[DFT (r2SCAN)] AuH₂Rb in I4/mcm, #140: distance between the nearest gold and hydrogen atoms = 1.65 angstrom, distance between the nearest rubidium and hydrogen atoms = 3.02 angstrom